DFT results

compound & symmetry & functional & maximum thickness-shear electromechanical coupling coefficient k² [%] & largest effective e_31 of a substrate-clamped film [C/m2] & largest energy harvesting figure of merit e_31,f²/ε [GPa] \\
\hline
Zr₂NiRuBi₂ & I4̄2d, #122 & r²SCAN & 3.2 & 0.87 & 3.0 \\
TlErP₂Se₆ & P2₁, #4 & r2SCAN+rVV10 and r2SCAN & 0.5 & 0.12 & 0.13 \\
CaInVF₆ & P312, #149 & r2SCAN+U and HSE06 & 24.5 & 0.86 & 8.1 \\
CuScS₂ & P3m1, #156 & r²SCAN & 1.9 & 0.46 & 1.2 \\
ZnGa₂Se₂S₂ & P1, #1 & r²SCAN & 0.4 & 0.11 & 0.14 \\
NiAsO4 & I41md & r2SCAN+U and HSE06 & 5.5 & 1.46 & 13.0 \\
Ca₂Si₅N₈ & Cc, #9 & r²SCAN & 0.1 & 0.16 & 0.3 \\
Y6ZnSi2S14 & P3 & r²SCAN & 27.3 & 2.11 & 16.8 \\